Computed values

Compound  System  Method  Remark  Quadrupole coupling eQVzz/h of ⁷⁵As [MHz]  Net spin on the atom (in its Voronoi cell) [electrons]
GaAs  O replacing As, charge 0, spin 1/2, about C3v symmetry, nucleus: As with 4 Ga at 2.44 to 2.46 Å, 2.46 Å from the atom with the most spin, mean of 3 alike  r²SCAN on HSE06 geometries  this charge is never the stable one  18.5  0.052